Simulation summary

Compound & Case & Method & Result \\
\hline
polar orthorhombic ZrO$_{2}$ (space group 29) with cation-site Sc at 6.25% and compensating O vacancies on 1.56% of the O sublattice & relaxed lattice parameters and positions (zero stress), one Zr$_{30}$Sc$_{2}$O$_{63}$ SQS, no configurational averaging & r2SCAN+rVV10 & mean Bader charge on Sc atoms 2.12 e; mean Bader charge on Zr atoms 2.69 e; mean Bader charge on O atoms -1.35 e \\
polar orthorhombic ZrO$_{2}$ (space group 29) with cation-site Sc at 6.25% and compensating O vacancies on 1.56% of the O sublattice & epitaxial constraint: polar phase (111), biaxial strain -1%, orientation of lowest energy for this phase, 1 SQS, Zr$_{30}$Sc$_{2}$O$_{63}$ & r2SCAN+rVV10 & mean Bader charge on Sc atoms 2.11 e; mean Bader charge on Zr atoms 2.69 e; mean Bader charge on O atoms -1.35 e \\
Hf$_{0.5}$Zr$_{0.5}$O$_{2}$ with the monoclinic P21/c structure, Sc acceptors on 6.25% of the cation sublattice, O-site vacancies (1.56%) providing charge compensation & epitaxial constraint: polar phase (111), biaxial strain +1%, orientation of lowest energy for this phase, 1 SQS, Hf$_{15}$Zr$_{15}$Sc$_{2}$O$_{63}$ & r2SCAN+rVV10 & mean Bader charge on Sc atoms 2.10 e; mean Bader charge on Hf atoms 2.71 e; mean Bader charge on Zr atoms 2.68 e; mean Bader charge on O atoms -1.35 e \\